First-principles data

## silanol-terminated SiO$_2$(101) in the α-cristobalite structure, α$_{OH}$ = 4.9 OH/nm² (single silanols only), reaction O-SiHMe(OEt)* + O3 → O-SiH(OEt)(OOOMe)* (oxidant's insertion; following O-H* + SiHMe(OEt)2 → O-SiHMe(OEt)* + EtOH; the grafted Si is bonded to one O of the surface), periodic surface cell, 1.63 nm²
transition-state theory on ωB97M-V//r2SCAN+rVV10 results
remark: not checked against measurements; a lower path may exist; one determinant describes ozone poorly
log10 of the rate constant in s⁻¹ from the adsorbed state at 300 °C: 0.7
log10 of the rate constant in s⁻¹ from the adsorbed state at 400 °C: 2.3

## otherwise H-covered Si(001)-2×1, reaction Ge2H5* + H* → GeH2* + GeH4(g) (elimination from an adsorbed fragment; the group's GeH3 leaves with the other site's H, and its Ge atom bonds to that site) at the two atoms of one dimer (Ge-Ge2H5 and Ge-H), 2.36 nm² cell
transition-state theory on HSE06-D3(BJ)//r2SCAN+rVV10 results
remark: not checked against measurements; this method's largest rise lies between other states
common logarithm of the barrier-crossing rate coefficient in s⁻¹ at 400 °C: -2.8
common logarithm of the barrier-crossing rate coefficient in s⁻¹ at 600 °C: 1.2
common logarithm of the barrier-crossing rate coefficient in s⁻¹ at 800 °C: 3.7
common logarithm of the barrier-crossing rate coefficient in s⁻¹ at 1000 °C: 5.4

## otherwise H-covered Ge(110), reaction GeH3* → GeH* + H2(g) (elimination from an adsorbed fragment; the group's H leaves with one of its own H atoms) at two bonded surface atoms (Ge-GeH3 and Ge-H), 1.36 nm² cell
transition-state theory on rev-vdW-DF2//r2SCAN+rVV10 results
remark: not checked against measurements; a higher saddle may lie on the way; a lower path may exist; the surface rearranged as it relaxed
base-10 logarithm of the barrier-crossing rate constant in s⁻¹ at 300 °C: 0.5
base-10 logarithm of the barrier-crossing rate constant in s⁻¹ at 400 °C: 2.4
base-10 logarithm of the barrier-crossing rate constant in s⁻¹ at 500 °C: 3.9

## hydroxylated anatase TiO2(001), with 4.7 terminal OH per nm², reaction O-H* + TiCp(OMe)3 → O-Ti(C5H5)(OMe)2* + MeOH (first ligand exchange), 1.28 nm² cell
transition-state theory on ωB97M-V//r2SCAN+rVV10 results
remark: r2SCAN+rVV10 missed its lab check on barriers; a higher saddle may lie on the way; a lower path may exist; the products lie above the transition state
log10 of the rate constant in s⁻¹ from the adsorbed state at 100 °C: 3.6
log10 of the rate constant in s⁻¹ from the adsorbed state at 200 °C: 5.6
log10 of the rate constant in s⁻¹ from the adsorbed state at 300 °C: 6.9
log10 of the rate constant in s⁻¹ from the adsorbed state at 400 °C: 7.9